Computed values

Calculations on the etch step (*O)2Si(OH)2 + HBr(g) → (*O)2SiBr(OH) + H2O(g) (HBr replacing OH) on α-quartz SiO2(0001) with 9.7 geminal silanols per nm² (1.44 nm² cell) with RPBE//r²SCAN+rVV10 (remark: r2SCAN+rVV10 missed its lab check on barriers) yield an energy barrier from the adsorbed state of 1.18 eV, a TS energy relative to separated reactants of 1.28 eV, an E$_a$,rev (from the adsorbed products) of 0.55 eV and an overall barrier including desorption (largest rise from any state to a later one) of 1.28 eV.